Task: estimate the HSE06+D3 result for ZrS2 (P63mc) (+1.2% uniaxial strain along [0001]).
Answer: average transverse strain -0.033 %

Q: What does LDA give for ScGaN2 (R-3m) (on the lattice of ScInN2)?
A: The effective mass of electrons is 0.31 m₀.

Task: estimate the r²SCAN result for PdPt7In4 (P-1, no. 2).
Answer: density 16.03 g/cc, avg. NN distance rNN 2.776 angstrom, lattice parameter along the a axis 4.874 angstrom, cell parameter along the b axis 6.574 angstrom, unit cell dimension c 7.024 angstrom and mean separation ⟨d⟩ between palladium and its 12 closest neighbors 2.849 angstrom

Q: What does r²SCAN give for BaAgBiSeS2 (Pm, no. 6)?
A: The formation energy from the elements is -1.04 eV per atom.

Task: estimate the optPBE-vdW result for hexagonal Ni3Sn.
Answer: formation energy from the elements -0.16 eV per atom
In the lab, Ni3Sn (P63/mmc) shows a formation enthalpy of -93.8 kJ/mol (LT, 298 K).

Task: estimate the evGW@r²SCAN result for SnZnSe2 (P6_3mc, no. 186).
Answer: calculated lowest direct band-gap energy E_dir 1.868 eV

Q: What does HSE give for RbKS5 (Cm) (at 3 GPa)?
A: The calculated lowest direct band-gap energy E_dir is 2.374 eV.

Task: estimate the MACE-MPA-0 (machine-learned potential) result for V2Al5Zn (Cmmm, no. 65) (remark: doubtful: the cell and its end members may not have kept one structure).
Answer: ΔE_mix vs. I4/mmm VAl3 and I4/mmm VZn3 -13.24 meV per atom

Q: What does r²SCAN give for InPOTeSe2 (P1)?
A: The density is 4.417 g/cc, the avg. NN distance rNN is 2.024 angstrom, the lattice parameter along the a axis is 5.482 angstrom, the cell parameter along the b axis is 6.106 angstrom, the unit cell dimension c is 6.340 angstrom and the first-shell ⟨d⟩ at the In site is 2.163 angstrom.

Q: What does Stillinger-Weber (force field) give for ordered Cd0.25Hg0.75Se0.25S0.5Te0.25 (Cm, no. 8)?
A: The atomic volume is 27.8 A^3/atom.

Task: estimate the HSE result for BaLaAgS3 (Cmcm, no. 63) (uniaxially strained by -1.5% along [001]).
Answer: calculated lowest direct band-gap energy E_dir 2.945 eV, total energy per atom referenced to zero strain 1.381 meV per atom and uniaxial stress σ (positive in tension) -1.131 GPa

Q: What does GGA-PBEsol give for K2AlH5 (P4/mmm, no. 123)?
A: The atomic volume is 15.0 A^3/atom.

Q: What does r²SCAN+rVV10+SOC give for 1T-MnSe2 (P-3m1) (+2.25% biaxial strain in the (0001) plane, other dimensions held)?
A: The calculated energy gap is 0.00 eV.

Q: What does HSE give for Pt2NiZn (Cmmm)?
A: The formation energy from the elements is -0.37 eV per atom.

Q: What does LDA give for InGaPAs (Pmm2) (-3.6% uniaxial strain along [001])?
A: The atomic volume is 23.2 A^3/atom.

Q: What does HSE give for AuCNS (Pnnm, no. 58)?
A: The atomic volume is 21.9 A^3/atom.